1. silicon monotelluride (Cmc21): r²SCAN+rVV10, under hydrostatic pressure hydrostatic bulk modulus 23 GPa
2. strontium zinc oxide (Pnma): PBEsol, with the gap widened to HSE06's high-frequency dielectric constant with the band gap corrected to the HSE06 value 3.7, total (electronic + ionic) dielectric constant with the gap shifted to that of HSE06 14.4
3. NiBi2O6 (P42/mnm), temperature: 300: HSE four-phonon scattering fraction for heat-carrying phonons at 300 K (BTE, HSE06) 4.9 %, thermal-conductivity-weighted median phonon mean free path at 300 K from HSE06 BTE calculations 54.4 nm
4. Ca2AsI (R-3m): r²SCAN+rVV10 r2SCAN phonon thermal conductivity in the a direction at 300 K from Boltzmann transport theory 2.88 W/(m K), phonon thermal conductivity along b at 300 K from r²SCAN Boltzmann transport calculations 2.88 W/(m K), phonon thermal conductivity along the c axis at 300 K from r2SCAN Boltzmann transport calculations 1.61 W/(m K), cutoff MFP giving half of the total lattice thermal conductivity at 300 K by the BTE with the r2SCAN meta-GGA 11.1 nm, average LTC at 300 K excluding isotope scattering, from r2SCAN Boltzmann transport calculations 2.46 W/(m K), 4ph scattering rate Γ_4ph normalised by the total rate for heat-carrying modes at 300 K (BTE with r2SCAN force constants) 13.3 %
5. CoNiLiF6 (P42nm): r²SCAN+U, with PBEsol+U's ε∞ total (electronic + ionic) dielectric constant 7.2
6. HfZnAl2 (P4/mmm): r²SCAN crystallographic density D_x 7.58 g/cm3, energy relative to the most stable decomposition products -11 meV/atom, E_coh 4.20 eV/atom, electronic density of states at the Fermi level N(E_F) 0.24 per eV per atom
7. V2Si4O11 (P-1), temperature: 300: Boltzmann equation in PET-OMat, on a structure that the potential relaxed and DFT didn't phonon ⟨Γ/ω⟩ at 300 K (MLIP, BTE) 3.70 %, relative coherence contribution to the lattice thermal conductivity at 300 K (BTE, machine-learned potential) 31.00 %, four-phonon scattering rate normalized to the total rate for heat-carrying phonons at 300 K (BTE with MLP force constants) 15.0 %, phonon MFP at 50% of cumulative κ_L at 300 K from the Boltzmann transport equation with an MLIP 7.8 nm
8. palladium sulfide (P42/mmc): QSGW calculated bandgap 1.01 eV [experimental value: PdS (P42/m): band gap = 1.6 eV]
9. ThGeTe (I4/mmm): r²SCAN+rVV10 magnetic moment per atom 0.00 μB per atom
10. Al2Te2Se (Cc): HSE calculated bandgap 2.83 eV
11. barium arsenate (R-3m): r²SCAN largest eigenvalue of κ_lat (r2SCAN, phonon BTE, T = 300 K) 1.64 W/(m K)
12. CdMg2Se3 (Cc): HSE calculated min. direct gap 2.89 eV
13. SnPd2Pa2 (P4/mbm): r²SCAN E_f -0.56 eV/atom
14. GaSc2Te (Cmcm): HSE (remark: without scattering by electrons; metallic, and in good metals electrons carry most of the heat; the lattice part leaves out scattering by electrons, so may be too high) BTE-calculated a-axis lattice thermal conductivity κ_L at T = 300 K at the HSE06 level 9.12 W/(m K), κ_lat along the b axis at 300 K from the phonon Boltzmann equation in HSE06 2.97 W/(m K), phonon thermal conductivity along c at 300 K from Boltzmann transport calculations with the HSE06 hybrid functional 9.82 W/(m K), isotropic average of κ_l at 300 K in the absence of isotopic disorder (HSE06 Boltzmann transport calculation) 7.46 W/(m K), lattice contribution to the thermal conductivity at 300 K, maximum over all directions (Boltzmann transport, HSE06) 9.82 W/(m K)
15. (0 1 0)-oriented Cs2SiSe4 surface (C2/m): r²SCAN E_surf 0.14 J/m2
16. B2 ScPt (Pm-3m), (111) surface: r²SCAN workfunction 3.54 eV
17. InGeS3 (P-31m): ensemble Monte Carlo (on r²SCAN's valleys corrected by HSE06) relative decrease in electron velocity between the peak-velocity field and twice that field 33 %, peak drift velocity v_p of electrons 1.449 10⁷ cm/s, field strength at which the electron drift velocity rises to 90% of its maximum 47 kV/cm, electron drift mobility in the field direction from Monte Carlo simulation 350 cm²/Vs, threshold field E_th for peak electron velocity 62 kV/cm, average energy per electron in an electric field of 100 kV/cm 0.505 eV
18. zircon-type lutetium orthovanadate (I41/amd): r²SCAN+D4 magnetic moment per atom 0.00 μB per atom
19. ordered Mg0.25Hg0.5Cd0.25Te (I-42m): Boltzmann equation in r²SCAN proportion of κ_L due to wave-like phonon tunnelling at 300 K (Boltzmann equation, r2SCAN) 10.36 %, max-to-min anisotropy ratio of the phonon thermal conductivity at 300 K from r²SCAN BTE calculations 1.43, lattice contribution to the thermal conductivity along the least conducting axis at 300 K, calculated by solving the BTE with the r²SCAN functional 0.62 W/(m K), mean fractional phonon linewidth at T = 300 K from r²SCAN Boltzmann transport calculations 5.26 %, orientation-averaged phonon thermal conductivity at 300 K from r²SCAN Boltzmann transport calculations 0.79 W/(m K), r²SCAN κ_l,avg at T = 300 K and grain size d = 20 nm 0.409 W/(m K)
20. Ti4HfN4 (I4/m): r²SCAN transport spin polarisation P_t (negative for minority spin) 0.00 %, minimum plasma frequency over all directions 3.84 eV, largest principal plasma frequency 4.48 eV, resistivity–MFP product 12.3 10⁻¹⁶ Ω m², minimum ρλ over the transport axes 10.6 10⁻¹⁶ Ω m², worst-axis ρλ product 13.5 10⁻¹⁶ Ω m²
21. Hf3MgN4 (R-3m), spin-orbit: if heavy: Eliashberg theory (on r²SCAN's linear response, with PBEsol's spin-orbit correction) ξ_clean (r²SCAN, incl. spin-orbit coupling correction, if any) 47 nm, relative width of the superconducting gap distribution on the Fermi surface in r2SCAN, with any spin-orbit coupling correction 51 %, λ_ep⟨(ħω)²⟩ in r²SCAN, including any correction for spin–orbit coupling 1090 meV²
22. Nb8Re (I4/mmm), (100) surface: r²SCAN E_surf 2.55 J/m2
23. SiS (Cmcm): B3LYP magnetic moment per atom 0.00 μB per atom
24. CdZn4Se4S (Imm2): HSE calculated min. direct gap 2.24 eV, crystallographic density D_x 5.08 g/cm3, energy relative to the most stable decomposition products 13 meV/atom
25. stannite-type ZnCu2SiTe4: r²SCANh average volume per atom 26.5 Å^3/atom
26. (1 2 1)-oriented NiNb2Si2 surface (Immm), no spin: r²SCAN E_surf 2.24 J/m2
27. (1 1 0)-oriented CoFe4SiB2 surface (I4/mcm): r²SCAN E_surf 2.26 J/m2
28. YCBr (C2/m): rev-vdW-DF2 E_f -1.18 eV/atom
29. (1 5 0)-oriented In4NiCa surface (Cmcm), no spin: GGA-PBEsol E_surf 0.86 J/m2
30. CoSb3 (Im-3): r²SCAN+rVV10 modulus of rigidity (G) 67 GPa, Young's modulus 164 GPa [experimental value: shear modulus = 57 GPa (skutterudite, 298 K, 95% dense), Young's modulus = 136 GPa (skutterudite, 298 K, 99% dense)]
31. (1 1 2)-oriented Ga7AgCa2 surface (P-4m2): r²SCAN workfunction 4.00 eV
32. In5Li2 (P4/mbm): r²SCAN unscreened plasma frequency ω_p from the r²SCAN functional 6.82 eV, r2SCAN square-wire resistivity ρ (w = 8 nm, T = 300 K) 24.2 μΩ-cm, phonon contribution to the electrical resistivity at 77 K (Ziman formula) 4.43 μΩ-cm, Drude mean free time of electrons at 300 K from the r2SCAN functional 5.2 fs, temperature coefficient of the phonon-limited resistivity at 300 K in r2SCAN 0.344 % per K, ratio of the largest to the smallest principal resistivity calculated with r2SCAN 1.26